DFT results

Compound  Symmetry  Case  experimental value  Method  Result
RbTbS$_{2}$  R$\bar{3}$m, #166  at 300 K  -  r²SCAN+rVV10  lattice thermal conductivity (a) 5.3 W/(m K); lattice thermal conductivity (b) 5.3 W/(m K); lattice thermal conductivity (c) 3.0 W/(m K)
TiP$_{2}$Se$_{6}$  R3, #146  at 300 K  -  r²SCAN+rVV10  lattice thermal conductivity 3.9 W/(m K); isotopically pure lattice thermal conductivity 3.9 W/(m K); lattice thermal conductivity in 100 nm grains 2.4 W/(m K); lattice thermal diffusivity 2.6 mm²/s; isochoric heat capacity 1.46 MJ/(m³ K); heat capacity weighted anharmonic linewidth percent of frequency 1.0
ZnSiAsP  I2$_{1}$2$_{1}$2$_{1}$, #24  at 300 K  -  DFT (r2SCAN)  lattice thermal conductivity (a) 21 W/(m K); lattice thermal conductivity (b) 20 W/(m K); lattice thermal conductivity (c) 19 W/(m K)
tin sesquioxide (Sn$_{2}$O$_{3}$)  R$\bar{3}$, #148  at 600 K  -  r²SCAN+rVV10  lattice thermal conductivity 8.7 W/(m K); isotopically pure lattice thermal conductivity 8.7 W/(m K); lattice thermal conductivity in 100 nm grains 4.6 W/(m K); lattice thermal diffusivity 3.7 mm²/s; isochoric heat capacity 2.31 MJ/(m³ K); heat capacity weighted anharmonic linewidth percent of frequency 2.6
LiGaGe-type lithium zinc antimonide  -  at 300 K  -  DFT (r2SCAN)  lattice thermal conductivity 2.1 W/(m K); isotopically pure lattice thermal conductivity 2.1 W/(m K); lattice thermal conductivity in 100 nm grains 1.7 W/(m K); lattice thermal diffusivity 1.1 mm²/s; isochoric heat capacity 1.95 MJ/(m³ K); heat capacity weighted anharmonic linewidth percent of frequency 6.2
CuNiV4O12  C2  at 300 K  -  r²SCAN+U  lattice thermal conductivity (a) 2.1 W/(m K); lattice thermal conductivity (b) 2.2 W/(m K); lattice thermal conductivity (c) 2.8 W/(m K)
Ba2ZnAsN  P21/m  at 300 K  -  r²SCAN+rVV10  lattice thermal conductivity 2.6 W/(m K); isotopically pure lattice thermal conductivity 2.6 W/(m K); lattice thermal conductivity in 100 nm grains 1.8 W/(m K); lattice thermal diffusivity 1.7 mm²/s; isochoric heat capacity 1.50 MJ/(m³ K); heat capacity weighted anharmonic linewidth percent of frequency 2.2
CuInGeS4  I-4  at 600 K  -  DFT (r2SCAN)  lattice thermal conductivity 3.3 W/(m K); isotopically pure lattice thermal conductivity 3.3 W/(m K); lattice thermal conductivity in 100 nm grains 2.0 W/(m K); lattice thermal diffusivity 1.8 mm²/s; isochoric heat capacity 1.80 MJ/(m³ K); heat capacity weighted anharmonic linewidth percent of frequency 4.7
sodium zinc fluoride (NaZnF$_{3}$)  Pnma, #62  at 300 K  -  DFT (r2SCAN)  lattice thermal conductivity 2.3 W/(m K); isotopically pure lattice thermal conductivity 2.4 W/(m K); lattice thermal conductivity in 100 nm grains 2.1 W/(m K); lattice thermal diffusivity 0.74 mm²/s; isochoric heat capacity 3.17 MJ/(m³ K); heat capacity weighted anharmonic linewidth percent of frequency 6.6
Ba$_{2}$HfZrN$_{4}$  P4mm, #99  at 300 K  -  DFT (r2SCAN)  lattice thermal conductivity 5.2 W/(m K); isotopically pure lattice thermal conductivity 5.3 W/(m K); lattice thermal conductivity in 100 nm grains 4.0 W/(m K); lattice thermal diffusivity 2.8 mm²/s; isochoric heat capacity 1.89 MJ/(m³ K); heat capacity weighted anharmonic linewidth percent of frequency 1.8
kesterite CZTSe  -  at 300 K  thermal conductivity = 3.2 W/(m K)  DFT (r2SCAN)  lattice thermal conductivity (a) 7.1 W/(m K); lattice thermal conductivity (b) 7.1 W/(m K); lattice thermal conductivity (c) 7.4 W/(m K)
La6MoO12  R-3  at 300 K  -  DFT (r2SCAN)  lattice thermal conductivity (a) 2.8 W/(m K); lattice thermal conductivity (b) 2.8 W/(m K); lattice thermal conductivity (c) 3.7 W/(m K)
Cu$_{2}$GaAlS$_{4}$  I$\bar{4}$2m, #121  at 300 K  -  DFT (r2SCAN)  lattice thermal conductivity (a) 9.6 W/(m K); lattice thermal conductivity (b) 9.6 W/(m K); lattice thermal conductivity (c) 7.7 W/(m K)
2H-CuGaO2  P63/mmc  at 600 K  -  DFT (r2SCAN)  lattice thermal conductivity 13 W/(m K); isotopically pure lattice thermal conductivity 13 W/(m K); lattice thermal conductivity in 100 nm grains 8.0 W/(m K); lattice thermal diffusivity 3.7 mm²/s; isochoric heat capacity 3.53 MJ/(m³ K); heat capacity weighted anharmonic linewidth percent of frequency 3.5
CsEr$_{6}$CI$_{12}$  R$\bar{3}$, #148  at 300 K  -  r²SCAN+rVV10  lattice thermal conductivity 0.53 W/(m K); isotopically pure lattice thermal conductivity 0.53 W/(m K); lattice thermal conductivity in 100 nm grains 0.43 W/(m K); lattice thermal diffusivity 0.47 mm²/s; isochoric heat capacity 1.14 MJ/(m³ K); heat capacity weighted anharmonic linewidth percent of frequency 2.8
Mg$_{3}$CoO$_{4}$  Cmmm, #65  at 300 K  -  r²SCAN+U  lattice thermal conductivity 28 W/(m K); isotopically pure lattice thermal conductivity 30 W/(m K); lattice thermal conductivity in 100 nm grains 15 W/(m K); lattice thermal diffusivity 8.4 mm²/s; isochoric heat capacity 3.36 MJ/(m³ K); heat capacity weighted anharmonic linewidth percent of frequency 1.0